First-principles data

PBE predicts that H2PbCr2As2O10 in C2/m has a ⟨d⟩ from the Cr site to its 6 NNs of 2.009 Å.
PBEsol gives LiCrSSe in Cm a ⟨d⟩ from the Cr site to its 6 NNs of 2.446 Å.
PBEsol gives CoCrTe4 in P21/c (remark: doubtful) a ⟨d⟩ from the Cr site to its 6 NNs of 2.628 Å.